Simulation summary

When HfCa2O4 (I4/mmm) is calculated with HSE06, the theoretical smallest valence-to-conduction band gap at the same k-point is 5.465 eV and the reciprocal of the direction-averaged inverse hole effective mass is 1.329 m₀.
When Be3Cd5S7Te (Cm) is calculated with HSE06, the theoretical smallest valence-to-conduction band gap at the same k-point is 2.360 eV and the median optical excitation energy is 7.059 eV.
We ran B3PW91 on ScCuSeTe (R3m) and found that its theoretical smallest valence-to-conduction band gap at the same k-point is 2.100 eV.
When actinium oxide (Ac2O3) (P-3m1) (-1% biaxial strain in the (0001) plane) is calculated with HSEsol, the theoretical smallest valence-to-conduction band gap at the same k-point is 5.171 eV.